Computed values

| Crystal | Space group | Case | Method | Result |
|---|---|---|---|---|
| SnSi4C5 | Imm2 | -1.5% biaxial strain in the (001) plane | GFN1-xTB (tight binding) | energy relative to the unstrained cell 5.534 meV/atom; mean in-plane stress, positive in tension -5.167 GPa |
| zircon (ZrSiO4) | - | +1.5% biaxial strain in the (001) plane, other dimensions held | rigid-ion Morse (force field) | energy relative to the unstrained cell 9.289 meV/atom; mean in-plane stress, positive in tension 8.703 GPa |
| cadmium zinc tin antimonide (CdZnSn2Sb4) | I-4 | -1% uniaxial strain along [100] | PBE | energy relative to the unstrained cell 0.362 meV/atom; uniaxial stress, positive in tension -0.326 GPa |
| HgCd4S2Te3 | Cm | -1% biaxial strain in the (100) plane | Stillinger-Weber (force field) | energy relative to the unstrained cell 1.639 meV/atom; mean in-plane stress, positive in tension -0.882 GPa |
| L12 MnNi3 | Pm-3m | +0.5% biaxial strain in the (111) plane | MEAM (force field) | energy relative to the unstrained cell 0.563 meV/atom; mean in-plane stress, positive in tension 1.579 GPa |
| MgAgAs-type SnNiHf | - | -4.5% uniaxial strain along [111], other dimensions held | PBE | energy relative to the unstrained cell 29.91 meV/atom; uniaxial stress, positive in tension -11.53 GPa |
| rock-salt LiCl | Fm-3m | -1% biaxial strain in the (001) plane | r²SCAN | energy relative to the unstrained cell 0.768 meV/atom; mean in-plane stress, positive in tension -0.713 GPa |
| In4Ga2P3Sb3 | Cm | -0.8% biaxial strain in the (001) plane | LDA | energy relative to the unstrained cell 1.072 meV/atom; mean in-plane stress, positive in tension -0.800 GPa |